Computed values

| Crystal | Space group | Theory | Result |
|---|---|---|---|
| triclinic perovskite bismuth nickelate | - | r2SCAN+U | Bader partial charge averaged over Bi sites 2.22 e; Bader partial charge averaged over Ni sites 1.32 e; Bader partial charge averaged over O sites -1.18 e |
| SrNiCuGa | R3m | r²SCAN | Bader partial charge averaged over Sr sites 1.34 e; Bader partial charge averaged over Ni sites -0.65 e; Bader partial charge averaged over Cu sites -0.49 e; Bader partial charge averaged over Ga sites -0.21 e |